DFT results

vacancy-compensated Sr-doped Pca2₁ ZrO2, Sr on 3.12% of cation sites and vacancies on 1.56% of O sites, (111)-oriented film at -3% biaxial strain, single Zr31SrO63 special quasirandom structure
functional: r2SCAN+rVV10
remark: not checked against measurements
lattice parameter a: 5.215 angstrom
b-axis lattice parameter: 5.014 angstrom
unit-cell edge c: 5.054 angstrom